WGeSi(100) (Cmcm), 6.9 Å thick film
functional: PET-OMat-S (machine-learned potential)
E_surf: 1.7 J m-2

In2Ga2SSe3 (P3m1), P substituting for S, 1 in 4
functional: PBE+D3(BJ)
unit cell dimension a: 3.867 Å
c: 15.85 Å
average of the 3 shortest interatomic distances from the doping site: 2.383 Å
change in average atomic volume: -1.250 %